Ho<sub>2</sub>FeC<sub>4</sub> (space group Ibam, No. 72), (110) slab, Ho-terminated, with C beneath | DFT (r2SCAN) | scalar surface stress ½ Tr f (positive if tensile): 2.0 N/m
MgCd2Se3 (space group Imm2), (010) surface, ending in CdSe over MgSe | r2SCAN+rVV10 | scalar surface stress ½ Tr f (positive if tensile): 0.1 N/m
MgLa$_{2}$O$_{4}$ (space group #64), (010)-oriented surface, O-terminated, with La beneath | DFT (r2SCAN) | scalar surface stress ½ Tr f (positive if tensile): 2.0 N/m
Ga$_{2}$Mg$_{4}$Sr (space group #65), (010)-oriented surface, terminated by half a plane of Sr, with Ga beneath | DFT (r2SCAN) | scalar surface stress ½ Tr f (positive if tensile): -0.8 N/m
Zr$_{2}$YN$_{3}$ (space group #139), (101)-oriented surface, terminated by half a plane of Y, with N beneath | DFT (r2SCAN) | scalar surface stress ½ Tr f (positive if tensile): 0.8 N/m
GaGeSb (space group #164), (0001)-oriented surface, Ga-terminated, with Sb beneath | r2SCAN+rVV10 | scalar surface stress ½ Tr f (positive if tensile): 0.3 N/m
Mo$_{3}$Y$_{2}$Si$_{4}$ (space group #14), (100)-oriented surface, Si-terminated, with Y beneath | DFT (r2SCAN) | scalar surface stress ½ Tr f (positive if tensile): 2.4 N/m
Sc$_{4}$N$_{3}$ (space group #166), (01$\bar{1}$2)-oriented surface, terminated by half a plane of Sc, with half a plane of N, half a plane of Sc and N beneath | DFT (r2SCAN) | scalar surface stress ½ Tr f (positive if tensile): -1.4 N/m
HoS (space group Fm-3m), (110) surface, ending in half a plane of HoS over HoS | DFT (r2SCAN) | scalar surface stress ½ Tr f (positive if tensile): 1.3 N/m
In$_{7}$Pt$_{3}$ (space group #229), (110)-oriented surface, terminated by half a plane of In, with Pt beneath | DFT (r2SCAN) | scalar surface stress ½ Tr f (positive if tensile): 0.0 N/m
Ba2Sb (space group I4/mmm), (001) surface, ending in Ba over Sb | r2SCAN+rVV10 | scalar surface stress ½ Tr f (positive if tensile): 0.7 N/m
RhSi (space group Pnma), (011) surface, ending in Si over Rh | DFT (r2SCAN) | scalar surface stress ½ Tr f (positive if tensile): -0.8 N/m
PrOs4B4 (space group P42/n), (100) surface, ending in B over B and Os | DFT (r2SCAN) | scalar surface stress ½ Tr f (positive if tensile): -0.1 N/m
AsTeSe (space group #12), (11$\bar{2}$)-oriented surface, AsTeSe-terminated, with AsTeSe beneath | r2SCAN+rVV10 | scalar surface stress ½ Tr f (positive if tensile): -0.2 N/m
La$_{4}$GeBiTe$_{2}$ (space group #10), (111)-oriented surface, La-terminated, with La$_{2}$GeBiTe$_{2}$ beneath | r2SCAN+rVV10 | scalar surface stress ½ Tr f (positive if tensile): 0.8 N/m
NiMg$_{2}$La (space group #63), (001)-oriented surface, Mg-terminated, with LaNi beneath | DFT (r2SCAN) | scalar surface stress ½ Tr f (positive if tensile): 1.1 N/m
Zn$_{17}$Ho$_{2}$ (space group #166), (01$\bar{1}$2)-oriented surface, terminated by half a plane of Zn, with Ho beneath | DFT (r2SCAN) | scalar surface stress ½ Tr f (positive if tensile): 1.3 N/m
Ba$_{2}$LiN (space group #137), (101)-oriented surface, Li-terminated, with 2 Ba beneath | r2SCAN+rVV10 | scalar surface stress ½ Tr f (positive if tensile): 0.2 N/m
La5Pd2O12 (space group C2/m), (11-2) surface, ending in O over PdO4, O and 5 La | DFT (r2SCAN) | scalar surface stress ½ Tr f (positive if tensile): 0.9 N/m
ScLaSb (space group #139), (103)-oriented surface, terminated by half a plane of Sc, with Sb beneath | r2SCAN+rVV10 | scalar surface stress ½ Tr f (positive if tensile): 0.9 N/m
ordered TiGe$_{0.25}$Si$_{1.75}$ (space group #2), (001)-oriented surface, terminated by 2 Ti, with 2 Si and GeSi beneath | DFT (r2SCAN) | scalar surface stress ½ Tr f (positive if tensile): 1.3 N/m
SmPdAl (space group Pnma), (100) surface, ending in Sm over Al | DFT (r2SCAN) | scalar surface stress ½ Tr f (positive if tensile): 1.4 N/m
GaMg$_{6}$Ge$_{2}$ (space group #71), (001)-oriented surface, Mg$_{2}$Ge-terminated, with Mg$_{2}$Ga beneath | DFT (r2SCAN) | scalar surface stress ½ Tr f (positive if tensile): 0.2 N/m
Ag$_{2}$CO$_{3}$ (silver(I) carbonate) (space group #11), (100)-oriented surface, terminated by 2 O, with 2 Ag beneath | DFT (r2SCAN) | scalar surface stress ½ Tr f (positive if tensile): -0.2 N/m